Simulation summary

Crystal & Symmetry & Case & Theory & Calculated minimum direct band gap [eV] \\
\hline
Mg$_3$Cd$_2$Zn$_3$S$_8$ & Cmm2, orthorhombic & on the lattice of Mg3Cd2Zn3Se8 & PBEsol & 1.604 \\